Calculated properties

A missing Hf atom next to a W-on-Hf substitution (V(Hf)–W(Hf)) in ordered Hf₀.₅Zr₀.₅O₂ (space group Pc) (polar orthorhombic phase, Hf and Zr in alternate (001) planes, charge -3, spin 1/2, about C1 symmetry, nucleus: Hf with 7 O at 2.07 to 2.21 Å, 3.75 Å from the atom with the most spin) was studied in HSE (remark: hardly checked against measurements for such a metal; the isotropic part lacks core polarization), where its ¹⁷⁷Hf A-tensor eigenvalue of smallest magnitude equals 2.39 MHz, its ¹⁷⁷Hf principal hyperfine coupling constant (middle by magnitude) equals 2.49 MHz and its ¹⁷⁷Hf HFC principal value Aii (greatest in magnitude) equals 3.30 MHz.
Within rev-vdW-DF2, interstitial F in the subsurface of Al-terminated NiAl(100) (3 F adatoms per cell (4.5 nm⁻²), the most weakly bound one moved to its preferred site between 2.15 and 4.3 Å deep while the rest remain adsorbed) is found to have a maximum host displacement Δr_max due to all F atoms in the cell of 0.54 Å and a lattice distortion energy of the host per cell, induced by all F atoms together of 2.06 eV.